First-principles data

r2SCAN+rVV10 gives a film of cubic Ca(110) on monoclinic MoO2(10-1), lattice match 2 an ideal work of separation (W_sep) of 2.70 J m-2, a smallest cross-interface atomic separation of 2.19 Å and a junction contact potential of -1.89 eV. r2SCAN+rVV10 gives a film of W(111) [Im-3m] on cubic AlSb(111)B, lattice match 3 (remark: this method failed a lab check: work of separation) an ideal work of separation (W_sep) of 3.73 J m-2.